Relaxed structures from a DFT study of these cases:
- N on O's site with added H near the interface of amorphous Al2O3 on β-Ga2O3(-201)
- N on O's site near the interface of amorphous Al2O3 on β-Ga2O3(-201)

They can include metastable forms and reference structures, such as a clean host or a free molecule. Learned potentials proposed many of the starting structures, and made any amorphous part.

A periodic cell (Al48Ga60NO161, net moment 1 μB), relaxed in r2SCAN:
270
Lattice="10.5862 0 0 0.3246 10.5813 0 0 0 25.3893" pbc="T T T"
Al 0.462 9.938 0.024
Ga 5.973 8.683 0.122
Ga 3.683 6.658 0.211
Ga 9.881 2.259 0.344
Ga 7.829 0.147 0.414
Ga 1.695 4.237 0.44
O 3.383 4.858 0.823
O 5.452 6.942 0.783
O 7.607 9.08 1.036
O 0.987 2.675 1.087
O 0.402 5.518 1.07
O 4.766 9.955 1.1
O 9.594 0.471 1.176
O 3.885 1.914 1.239
O 6.209 4.022 1.161
O 8.393 6.136 1.161
O 6.655 1.436 1.266
O 2.61 7.693 1.27
O 10.491 8.493 1.305
O 1.853 10.433 1.31
O 8.817 3.389 1.409
Ga 6.462 5.886 2.02
Ga 4.345 3.764 2.089
Ga 2.084 1.604 2.23
Ga 1.045 7.182 2.232
Ga 8.696 8.025 2.179
Ga 3.217 9.274 2.155
Ga 5.073 0.795 2.417
Ga 7.274 2.903 2.482
Ga 9.388 4.947 2.476
Ga 10.85 10.115 2.623
O 4.946 5.309 3.132
O 2.77 3.212 3.166
O 7.127 7.361 3.151
O 3.325 0.388 3.298
O 5.511 2.528 3.338
O 9.903 6.717 3.254
O 7.673 4.644 3.359
O 2.076 6.031 3.425
O 4.286 8.181 3.398
O 1.501 8.83 3.391
O 0.635 1.08 3.483
O 9.268 9.447 3.453
O 6.458 10.252 3.503
O 8.334 1.768 3.594
O 10.528 3.931 3.57
Ga 3.788 6.494 3.957
Ga 5.983 8.529 4.009
Ga 7.796 0.102 4.137
Ga 10.017 2.265 4.149
Ga 1.666 4.359 4.073
Ga 9.774 6.885 5.123
Ga 3.22 0.532 5.156
Ga 5.397 2.661 5.199
Ga 7.571 4.785 5.21
Ga 1.426 8.948 5.226
O 4.925 0.965 5.715
O 7.099 3.092 5.742
O 9.28 5.216 5.725
O 0.864 7.29 5.737
O 3.094 9.441 5.742
O 4.243 3.852 5.949
O 1.504 4.494 5.938
O 3.667 6.603 5.864
O 8.634 8.074 5.937
O 5.836 8.689 5.872
O 10.855 10.191 5.943
O 7.731 0.259 5.984
O 2.09 1.731 5.963
O 9.89 2.394 5.998
O 6.427 5.976 5.959
Ga 4.115 8.352 6.934
Ga 9.321 9.61 6.885
Ga 0.536 1.159 6.983
Ga 8.125 2.039 7.012
Ga 2.699 3.265 6.982
Ga 10.303 4.158 6.992
Ga 4.867 5.394 6.956
Ga 1.912 6.24 6.958
Ga 7.069 7.504 6.975
Ga 6.271 10.511 6.987
O 2.519 7.797 7.944
O 9.321 0.756 7.992
O 6.559 1.49 7.99
O 0.93 2.908 7.996
O 8.754 3.568 8.02
O 3.111 5.025 7.992
O 0.36 5.678 8.004
O 5.253 7.113 7.99
N 7.293 9.188 8.032
O 4.704 9.899 7.974
O 1.546 0.074 8.215
O 3.734 2.193 8.213
O 5.904 4.332 8.221
O 8.104 6.398 8.213
O 10.247 8.549 8.205
Ga 3.243 0.512 8.777
Ga 5.41 2.661 8.801
Ga 7.593 4.751 8.818
Ga 9.778 6.86 8.795
Ga 1.376 8.971 8.769
Ga 9.187 0.897 9.855
Ga 0.786 3.04 9.859
Ga 2.981 5.148 9.864
Ga 5.172 7.246 9.858
Ga 7.335 9.35 9.91
O 0.299 1.351 10.4
O 2.489 3.464 10.407
O 4.67 5.579 10.448
O 9.038 9.803 10.438
O 6.849 7.661 10.482
O 3.115 0.64 10.632
O 8.034 2.104 10.627
O 10.212 4.239 10.626
O 4.004 8.442 10.618
O 1.253 9.091 10.627
O 6.176 10.575 10.649
O 5.292 2.772 10.663
O 7.471 4.882 10.684
O 1.826 6.34 10.657
O 9.672 6.995 10.66
Ga 1.347 0.28 11.628
Ga 4.634 9.983 11.643
Ga 6.478 1.528 11.66
Ga 3.528 2.41 11.671
Ga 8.666 3.647 11.655
Ga 5.696 4.524 11.719
Ga 0.258 5.765 11.68
Ga 7.887 6.619 11.735
Ga 2.456 7.872 11.658
Ga 10.085 8.731 11.675
O 1.976 1.809 12.639
O 10.709 10.284 12.636
O 4.721 1.176 12.726
O 6.928 3.286 12.74
O 4.122 3.954 12.675
O 6.323 6.047 12.736
O 8.53 8.169 12.681
O 2.872 9.611 12.668
O 7.518 0.445 12.847
O 9.71 2.578 12.833
O 9.12 5.413 12.775
O 0.688 7.536 12.783
O 5.676 8.908 12.848
O 1.295 4.681 12.85
O 3.459 6.846 12.948
Ga 9.218 0.898 13.353
Ga 0.817 3.004 13.395
Ga 7.363 9.348 13.422
Ga 2.962 5.152 13.46
Ga 5.157 7.264 13.474
Al 2.788 9.735 14.439
Al 4.663 1.211 14.527
Al 6.883 3.378 14.538
Al 9.137 5.494 14.6
Al 0.561 7.643 14.599
O 4.445 10.152 14.947
O 6.293 1.758 15.004
O 1.292 0.249 15.147
O 8.542 3.873 15.077
O 0.187 5.974 15.115
O 9.084 0.984 15.19
O 0.735 2.921 15.223
O 5.663 4.526 15.214
O 2.163 8.237 15.16
O 2.877 5.051 15.268
O 8.011 6.676 15.318
O 5.329 7.37 15.321
O 7.262 9.49 15.262
O 3.52 2.311 15.361
O 9.985 8.756 15.398
Al 6.431 6.067 15.923
Al 1.852 1.718 16.014
Al 7.304 0.673 16.117
Al 4.06 3.898 16.101
Al 9.638 2.733 16.215
Al 5.559 9.052 16.17
Al 10.498 10.356 16.175
Al 1.356 5.157 16.447
Al 8.458 8.294 16.427
Al 2.34 8.31 16.966
O 5.642 0.129 17.064
O 0.107 1.377 17.127
O 7.971 2.255 17.07
O 10.474 4.178 17.187
O 8.723 10.201 17.237
O 1.503 6.783 17.345
O 6.747 8.08 17.341
O 3.947 9.048 17.264
O 2.645 4.172 17.433
O 6.927 5.245 17.397
O 1.037 9.457 17.455
O 2.603 1.036 17.551
O 5.09 3.511 17.668
O 9.309 7.19 17.704
Al 4.091 0.142 17.92
Al 6.971 3.401 18.093
Al 1.075 0.427 18.289
Al 8.208 5.94 18.364
Al 3.808 4.112 18.726
Al 0.325 7.42 18.689
Al 7.792 0.538 18.818
Al 10.215 4.101 18.92
O 8.462 4.251 18.989
Al 6.625 8.269 19.114
O 6.621 1.911 19.172
O 10.703 5.743 19.557
O 2.102 7.903 19.625
O 4.365 0.44 19.67
O 4.174 5.558 19.662
O 7.48 6.803 19.723
O 4.922 8.337 19.715
O 7.542 9.632 19.708
O 9.143 0.686 19.889
O 0.463 2.869 19.86
O 10.297 8.582 19.923
O 1.166 0.169 19.958
O 3.486 2.936 20.005
Al 3.607 7.172 20.114
Al 5.212 2.061 20.282
Al 1.938 3.064 20.822
Al 4.41 9.709 20.798
Al 10.526 1.272 20.902
Al 1.229 9.099 20.851
Al 9.054 9.603 20.865
O 5.815 3.716 20.973
Al 5.03 5.295 21.34
Al 0.327 5.818 21.304
Al 7.987 6.493 21.395
O 1.665 4.655 21.671
O 9.242 5.236 21.84
O 4.087 6.858 21.802
O 2.912 9.423 21.771
O 8.643 8.031 21.926
O 10.598 10.237 21.922
O 5.393 1.472 21.981
O 1.572 1.819 21.958
O 0.904 7.321 22.002
O 6.408 6.236 22.078
O 5.541 9.314 22.088
O 9.495 2.208 22.237
O 8.142 10.549 22.319
Al 6.159 0.066 22.748
Al 5.609 3.133 22.765
O 4.292 4.407 22.77
Al 5.483 7.638 22.827
Al 8.892 3.734 22.897
Al 9.26 0.644 23.213
Al 2.649 4.755 23.17
O 7.195 3.703 23.495
Al 3.104 9.406 23.559
Al 1.74 1.715 23.68
Al 0.979 7.367 23.734
Al 8.626 8.288 23.675
O 6.918 7.959 23.995
O 3.057 0.527 24.105
O 2.064 3.402 24.153
O 2.192 6.127 24.216
O 9.866 7.038 24.241
O 4.268 8.153 24.19
O 1.525 8.95 24.262
O 0.238 1.025 24.36
O 5.274 2.417 24.413
O 9.757 4.141 24.41
O 9.412 9.726 24.403
O 6.204 10.497 24.505
O 8.261 1.672 24.679
Al 4.492 0.97 25.147
Al 6.823 2.881 25.15
Al 9.585 5.654 25.296

A periodic cell (Al48Ga60NO161, net moment 1 μB), relaxed in r2SCAN:
270
Lattice="10.5862 0 0 0.3246 10.5813 0 0 0 25.3893" pbc="T T T"
Al 0.455 9.929 0.026
Ga 5.962 8.675 0.119
Ga 3.671 6.651 0.215
Ga 9.875 2.246 0.343
Ga 7.821 0.137 0.414
Ga 1.684 4.227 0.445
O 3.371 4.849 0.827
O 5.441 6.933 0.781
O 7.597 9.07 1.034
O 0.978 2.664 1.09
O 0.392 5.507 1.071
O 4.758 9.946 1.103
O 9.586 0.461 1.176
O 3.876 1.906 1.24
O 6.199 4.013 1.16
O 8.383 6.125 1.155
O 6.646 1.427 1.263
O 2.601 7.685 1.28
O 10.482 8.483 1.306
O 1.842 10.422 1.314
O 8.805 3.377 1.398
Ga 6.451 5.871 2.012
Ga 4.335 3.753 2.089
Ga 2.072 1.593 2.233
Ga 1.034 7.178 2.245
Ga 8.687 8.015 2.176
Ga 3.205 9.268 2.161
Ga 5.063 0.785 2.418
Ga 7.267 2.885 2.478
Ga 9.382 4.932 2.467
Ga 10.835 10.103 2.627
O 4.936 5.3 3.128
O 7.117 7.346 3.145
O 2.759 3.2 3.169
O 3.31 0.376 3.299
O 5.5 2.515 3.336
O 7.668 4.623 3.349
O 9.891 6.702 3.251
O 2.068 6.02 3.427
O 4.277 8.176 3.405
O 1.476 8.821 3.408
O 0.625 1.064 3.493
O 9.252 9.435 3.451
O 6.454 10.248 3.504
O 8.33 1.756 3.59
O 10.519 3.918 3.568
Ga 3.78 6.485 3.956
Ga 5.979 8.527 3.984
Ga 1.656 4.348 4.075
Ga 7.794 0.093 4.156
Ga 10.009 2.254 4.156
Ga 9.753 6.862 5.12
Ga 3.176 0.509 5.157
Ga 5.369 2.629 5.196
Ga 7.563 4.735 5.194
Ga 1.36 8.948 5.25
O 4.884 0.938 5.713
O 7.066 3.062 5.749
O 9.257 5.195 5.726
O 0.843 7.266 5.738
O 3.052 9.415 5.74
O 4.212 3.823 5.939
O 1.489 4.481 5.939
O 6.389 5.92 5.914
O 3.663 6.593 5.865
O 8.595 8.037 5.921
O 5.849 8.677 5.87
O 7.691 0.282 5.986
O 2.051 1.703 5.973
O 9.871 2.389 6.002
O 10.775 10.156 5.993
Ga 4.835 5.362 6.94
Ga 7.034 7.437 6.865
Ga 4.086 8.34 6.935
Ga 0.492 1.126 7.001
Ga 8.104 2.017 7.016
Ga 2.671 3.241 6.981
Ga 10.284 4.136 6.992
Ga 1.889 6.225 6.962
Ga 9.227 9.568 7.011
Ga 6.229 10.464 6.971
O 9.329 0.803 8.022
O 6.538 1.442 8.005
O 0.919 2.902 8.002
O 8.715 3.587 8.006
O 3.106 5.021 7.987
O 0.337 5.654 8.007
O 5.302 7.132 7.961
O 2.536 7.762 7.962
N 7.512 9.347 8.027
O 4.674 9.886 7.96
O 1.535 0.059 8.227
O 3.725 2.188 8.212
O 5.888 4.319 8.206
O 8.067 6.459 8.2
O 10.307 8.506 8.22
Ga 3.23 0.507 8.771
Ga 5.404 2.645 8.803
Ga 7.567 4.781 8.8
Ga 9.774 6.853 8.798
Ga 1.403 8.95 8.789
Ga 5.195 7.278 9.835
Ga 9.213 0.924 9.879
Ga 0.802 3.056 9.863
Ga 2.994 5.167 9.86
Ga 7.373 9.396 9.907
O 0.324 1.371 10.423
O 2.505 3.483 10.406
O 4.689 5.609 10.423
O 6.876 7.702 10.445
O 9.072 9.834 10.478
O 5.869 0.017 10.648
O 3.13 0.651 10.631
O 8.044 2.127 10.634
O 10.223 4.252 10.627
O 4.021 8.457 10.61
O 1.274 9.1 10.646
O 5.301 2.79 10.66
O 7.478 4.908 10.666
O 1.836 6.354 10.657
O 9.67 6.997 10.663
Ga 1.368 0.293 11.64
Ga 4.651 10 11.637
Ga 6.491 1.55 11.666
Ga 3.541 2.427 11.67
Ga 8.675 3.669 11.655
Ga 5.705 4.548 11.705
Ga 0.268 5.777 11.682
Ga 7.902 6.644 11.72
Ga 2.474 7.884 11.659
Ga 10.106 8.748 11.689
O 1.997 1.825 12.648
O 4.735 1.195 12.726
O 6.935 3.311 12.736
O 4.135 3.98 12.664
O 6.334 6.077 12.71
O 8.542 8.183 12.683
O 2.894 9.622 12.672
O 10.736 10.295 12.661
O 9.721 2.594 12.835
O 9.124 5.422 12.772
O 0.695 7.541 12.787
O 5.692 8.925 12.841
O 7.531 0.465 12.854
O 1.306 4.694 12.851
O 3.472 6.86 12.946
Ga 9.234 0.913 13.356
Ga 0.829 3.017 13.396
Ga 7.378 9.366 13.422
Ga 2.972 5.167 13.46
Ga 5.17 7.284 13.468
Al 2.799 9.745 14.442
Al 4.672 1.223 14.526
Al 6.889 3.392 14.536
Al 9.142 5.504 14.597
Al 0.568 7.651 14.602
O 4.457 10.164 14.947
O 6.301 1.772 15.004
O 8.548 3.883 15.076
O 0.192 5.982 15.115
O 1.305 0.261 15.152
O 9.094 0.996 15.193
O 0.745 2.934 15.226
O 5.669 4.542 15.21
O 2.171 8.246 15.16
O 2.885 5.063 15.269
O 8.017 6.687 15.316
O 5.337 7.384 15.314
O 7.27 9.502 15.262
O 3.529 2.322 15.36
O 9.993 8.765 15.4
Al 6.437 6.082 15.924
Al 1.862 1.731 16.017
Al 7.313 0.685 16.117
Al 4.068 3.909 16.099
Al 9.644 2.742 16.215
Al 5.567 9.064 16.166
Al 10.507 10.366 16.176
Al 1.359 5.162 16.445
Al 8.465 8.304 16.428
Al 2.345 8.318 16.967
O 5.649 0.138 17.066
O 0.115 1.388 17.129
O 7.976 2.264 17.07
O 10.476 4.186 17.188
O 8.727 10.209 17.238
O 1.508 6.789 17.344
O 6.75 8.084 17.338
O 3.954 9.056 17.261
O 2.646 4.174 17.43
O 6.933 5.252 17.394
O 1.045 9.467 17.455
O 2.611 1.047 17.553
O 5.094 3.52 17.666
O 9.313 7.195 17.704
Al 4.097 0.148 17.919
Al 6.974 3.407 18.093
Al 1.083 0.436 18.29
Al 8.213 5.944 18.363
Al 3.807 4.111 18.724
Al 0.329 7.421 18.69
Al 7.791 0.539 18.818
Al 10.216 4.103 18.92
O 8.463 4.255 18.991
Al 6.624 8.27 19.112
O 6.622 1.914 19.17
O 10.705 5.745 19.557
O 2.102 7.905 19.626
O 4.368 0.44 19.671
O 4.17 5.557 19.663
O 7.48 6.805 19.72
O 4.921 8.335 19.714
O 7.541 9.632 19.706
O 9.14 0.687 19.892
O 0.462 2.87 19.861
O 10.298 8.583 19.923
O 1.166 0.172 19.959
O 3.485 2.935 20.004
Al 3.605 7.171 20.115
Al 5.213 2.061 20.282
Al 1.937 3.063 20.823
Al 4.409 9.708 20.797
Al 10.524 1.272 20.903
Al 1.228 9.102 20.85
Al 9.052 9.601 20.865
O 5.812 3.715 20.975
Al 5.026 5.293 21.341
Al 0.325 5.816 21.306
Al 7.984 6.491 21.393
O 1.662 4.653 21.674
O 9.239 5.234 21.838
O 4.084 6.856 21.803
O 2.911 9.423 21.771
O 8.641 8.028 21.924
O 10.597 10.236 21.923
O 5.392 1.47 21.981
O 1.57 1.819 21.959
O 0.903 7.319 22.002
O 6.405 6.234 22.075
O 5.54 9.311 22.087
O 9.492 2.205 22.238
O 8.139 10.545 22.319
Al 6.156 0.063 22.748
Al 5.606 3.131 22.767
O 4.288 4.404 22.772
Al 5.479 7.636 22.826
Al 8.889 3.732 22.895
Al 9.256 0.64 23.213
Al 2.645 4.751 23.175
O 7.192 3.699 23.495
Al 3.1 9.404 23.56
Al 1.735 1.711 23.681
Al 0.976 7.364 23.735
Al 8.622 8.282 23.674
O 6.913 7.954 23.993
O 3.052 0.524 24.106
O 2.059 3.398 24.157
O 2.19 6.125 24.219
O 9.863 7.033 24.239
O 4.264 8.153 24.191
O 1.522 8.946 24.264
O 0.233 1.02 24.361
O 5.27 2.413 24.413
O 9.755 4.137 24.407
O 9.408 9.719 24.403
O 6.197 10.491 24.505
O 8.254 1.661 24.676
Al 4.487 0.967 25.147
Al 6.821 2.876 25.149
Al 9.579 5.648 25.292

A periodic cell (Al48Ga60NO161, charge +1, net moment 2 μB), relaxed in r2SCAN:
270
Lattice="10.5862 0 0 0.3246 10.5813 0 0 0 25.3893" pbc="T T T"
Al 0.438 9.929 0.028
Ga 5.942 8.677 0.128
Ga 3.654 6.654 0.227
Ga 9.858 2.244 0.342
Ga 7.799 0.141 0.417
Ga 1.675 4.218 0.467
O 3.362 4.85 0.815
O 5.424 6.936 0.776
O 7.593 9.062 1.014
O 0.967 2.647 1.075
O 0.383 5.497 1.069
O 4.746 9.953 1.097
O 9.569 0.46 1.16
O 3.865 1.909 1.242
O 6.182 4.018 1.163
O 8.373 6.122 1.151
O 6.636 1.437 1.251
O 2.58 7.695 1.272
O 10.469 8.485 1.294
O 1.826 10.424 1.307
O 8.779 3.383 1.373
Ga 6.437 5.874 2.012
Ga 4.324 3.758 2.092
Ga 2.059 1.592 2.239
Ga 1.022 7.184 2.249
Ga 8.676 8.016 2.178
Ga 3.189 9.271 2.165
Ga 5.046 0.79 2.427
Ga 7.254 2.89 2.483
Ga 9.367 4.936 2.471
Ga 10.822 10.107 2.627
O 4.923 5.304 3.124
O 7.104 7.35 3.135
O 2.74 3.209 3.153
O 9.883 6.705 3.248
O 3.297 0.376 3.298
O 5.49 2.515 3.336
O 7.659 4.622 3.35
O 2.06 6.022 3.42
O 4.267 8.177 3.396
O 1.465 8.825 3.404
O 9.239 9.44 3.44
O 0.611 1.066 3.486
O 6.448 10.248 3.49
O 8.323 1.756 3.579
O 10.509 3.915 3.555
Ga 3.77 6.488 3.96
Ga 5.968 8.529 3.983
Ga 1.643 4.353 4.074
Ga 7.784 0.096 4.157
Ga 9.999 2.256 4.159
Ga 9.753 6.861 5.123
Ga 3.175 0.505 5.162
Ga 5.368 2.627 5.2
Ga 7.562 4.733 5.199
Ga 1.359 8.947 5.25
O 4.885 0.933 5.707
O 7.067 3.058 5.746
O 9.259 5.191 5.721
O 0.844 7.263 5.735
O 3.052 9.411 5.736
O 4.21 3.823 5.935
O 1.485 4.48 5.937
O 6.389 5.92 5.912
O 3.661 6.592 5.864
O 8.595 8.037 5.917
O 5.847 8.677 5.866
O 7.689 0.28 5.985
O 2.049 1.703 5.969
O 9.868 2.389 6.002
O 10.773 10.156 5.989
Ga 4.836 5.361 6.937
Ga 7.033 7.438 6.863
Ga 4.086 8.339 6.936
Ga 0.493 1.124 6.998
Ga 8.104 2.015 7.018
Ga 2.671 3.24 6.977
Ga 10.284 4.135 6.994
Ga 1.889 6.225 6.963
Ga 9.229 9.566 7.009
Ga 6.229 10.462 6.97
O 9.332 0.802 8.021
O 6.54 1.438 8.005
O 0.921 2.9 8.001
O 8.715 3.586 8.006
O 3.107 5.019 7.985
O 0.337 5.653 8.006
O 5.304 7.131 7.959
O 2.538 7.76 7.963
N 7.517 9.341 8.025
O 4.676 9.885 7.959
O 1.535 0.06 8.228
O 3.725 2.189 8.21
O 5.889 4.319 8.205
O 8.068 6.461 8.2
O 10.309 8.506 8.222
Ga 3.232 0.507 8.766
Ga 5.405 2.645 8.797
Ga 7.569 4.782 8.797
Ga 9.777 6.853 8.797
Ga 1.406 8.949 8.788
Ga 5.207 7.272 9.831
Ga 9.226 0.917 9.876
Ga 0.813 3.05 9.859
Ga 3.006 5.162 9.855
Ga 7.387 9.387 9.903
O 0.334 1.369 10.431
O 2.513 3.48 10.411
O 4.698 5.605 10.427
O 6.884 7.699 10.454
O 9.082 9.832 10.486
O 3.14 0.648 10.63
O 8.06 2.119 10.64
O 10.236 4.244 10.631
O 4.035 8.45 10.612
O 1.288 9.097 10.649
O 5.886 0.008 10.651
O 5.312 2.786 10.659
O 7.488 4.904 10.667
O 1.849 6.347 10.657
O 9.68 6.992 10.665
Ga 1.384 0.287 11.638
Ga 4.664 9.993 11.626
Ga 6.504 1.544 11.656
Ga 3.553 2.422 11.664
Ga 8.688 3.664 11.651
Ga 5.718 4.543 11.702
Ga 0.282 5.769 11.675
Ga 7.916 6.637 11.72
Ga 2.489 7.877 11.653
Ga 10.12 8.741 11.686
O 4.75 1.191 12.721
O 2.014 1.817 12.658
O 6.949 3.307 12.738
O 4.152 3.97 12.67
O 6.35 6.067 12.72
O 8.558 8.174 12.69
O 2.916 9.62 12.676
O 10.755 10.286 12.67
O 9.729 2.597 12.848
O 9.137 5.414 12.779
O 0.712 7.534 12.783
O 7.537 0.466 12.865
O 1.316 4.693 12.858
O 3.483 6.857 12.95
O 5.696 8.927 12.854
Ga 9.247 0.908 13.338
Ga 0.842 3.013 13.389
Ga 7.389 9.359 13.408
Ga 2.987 5.161 13.453
Ga 5.183 7.277 13.461
Al 2.833 9.741 14.44
Al 4.694 1.229 14.509
Al 6.906 3.389 14.531
Al 9.163 5.492 14.598
Al 0.593 7.641 14.589
O 6.319 1.768 15.012
O 4.488 10.177 14.977
O 8.56 3.873 15.1
O 0.212 5.978 15.124
O 1.333 0.248 15.166
O 9.113 0.984 15.189
O 0.762 2.925 15.226
O 5.685 4.53 15.224
O 2.197 8.241 15.154
O 2.904 5.06 15.267
O 8.04 6.678 15.326
O 5.358 7.38 15.313
O 7.292 9.499 15.26
O 3.556 2.321 15.36
O 10.023 8.755 15.399
Al 6.453 6.076 15.921
Al 1.896 1.735 16.001
Al 7.364 0.673 16.068
Al 4.088 3.908 16.096
Al 9.669 2.734 16.219
Al 5.601 9.053 16.164
Al 10.548 10.355 16.153
Al 1.384 5.159 16.438
Al 8.492 8.284 16.413
Al 2.377 8.306 16.948
O 5.728 0.124 17.133
O 0.129 1.374 17.131
O 7.989 2.224 17.1
O 10.503 4.179 17.196
O 8.759 10.184 17.231
O 6.77 8.072 17.339
O 3.982 9.056 17.262
O 2.675 4.164 17.424
O 6.941 5.249 17.4
O 1.541 6.784 17.355
O 2.644 1.047 17.549
O 1.073 9.449 17.463
O 5.12 3.492 17.697
O 9.332 7.197 17.706
Al 4.13 0.144 17.914
Al 6.996 3.411 18.096
Al 1.122 0.433 18.257
Al 8.221 5.952 18.363
Al 7.698 0.491 18.713
Al 3.82 4.109 18.728
Al 0.345 7.439 18.675
Al 10.228 4.124 18.923
O 8.474 4.259 18.99
Al 6.611 8.256 19.107
O 6.653 1.905 19.217
O 10.7 5.773 19.565
O 2.065 7.923 19.648
O 4.364 0.447 19.671
O 4.152 5.565 19.662
O 7.484 6.808 19.724
O 4.907 8.337 19.711
O 7.541 9.625 19.701
O 1.06 0.202 19.939
O 9.108 0.745 19.856
O 0.456 2.898 19.89
O 10.253 8.634 19.911
O 3.476 2.942 20.014
Al 3.581 7.178 20.114
Al 5.2 2.074 20.297
Al 1.939 3.101 20.841
Al 4.406 9.712 20.797
Al 1.196 9.102 20.881
Al 8.987 9.55 20.926
Al 10.559 1.321 20.959
O 5.8 3.722 20.974
Al 5.003 5.3 21.341
Al 0.308 5.831 21.315
Al 7.959 6.481 21.401
O 1.651 4.682 21.689
O 9.223 5.239 21.836
O 4.058 6.869 21.8
O 2.886 9.46 21.757
O 10.555 10.258 21.902
O 5.367 1.48 21.988
O 1.554 1.836 21.965
O 0.858 7.36 21.996
O 8.615 8.02 21.951
O 6.378 6.24 22.072
O 5.532 9.315 22.083
O 9.454 2.206 22.203
O 8.112 10.576 22.275
Al 6.132 0.074 22.753
Al 5.588 3.14 22.779
O 4.268 4.409 22.766
Al 5.455 7.641 22.834
Al 8.865 3.74 22.895
Al 9.221 0.643 23.226
Al 2.635 4.766 23.195
O 7.176 3.707 23.497
Al 3.085 9.419 23.56
Al 1.725 1.722 23.701
Al 0.959 7.376 23.74
Al 8.6 8.248 23.719
O 6.887 7.946 23.997
O 3.042 0.536 24.104
O 2.045 3.408 24.16
O 2.179 6.15 24.209
O 9.851 7.014 24.242
O 4.245 8.169 24.183
O 1.5 8.964 24.246
O 0.209 1.025 24.338
O 5.259 2.417 24.417
O 9.749 4.126 24.39
O 9.385 9.713 24.378
O 6.19 10.494 24.503
O 8.239 1.653 24.651
Al 4.479 0.969 25.158
Al 6.809 2.88 25.162
Al 9.571 5.625 25.299
